Formula  System  Functional  Remark  Thermodynamic transition level ε(-1/-2) relative to the 4H-SiC valence band maximum [eV]  -1/-2 defect level measured down from the conduction-band bottom of 4H-SiC [eV]  (-1/-2) charge transition level above the a-SiO2 VBM [eV]  EC − Et (-1/-2, a-SiO2) [eV]
C-site vacancy in the interface region of SiO2 on a 4H-SiC(1-100) substrate  4H-SiC region, 5.6 Å from interface no. 2, 4 Si in the site's first coordination shell  HSE06  one site in one model; this method missed its lab check  2.77  0.37  5.26  2.22